Ta3W2Mo3 [Immm, orthorhombic] / DFT (PBEsol) / formation energy per atom -0.17 eV/atom
Zr4TiN5 [I4/m, tetragonal], neutral vacancy on the Zr sublattice (V(Zr)), 30-atom supercell / DFT (PBEsol) / N(E) within ~0.4 eV of EF 0.290 states/eV per atom
VRuNiGa [I-4m2] / MACE-MPA-0 (machine-learned potential) / average volume per atom 13.0 Å³ per atom
Fe3Pt2 [I4/mmm, tetragonal] / r2SCAN meta-GGA / calculated E_gap 0.00 eV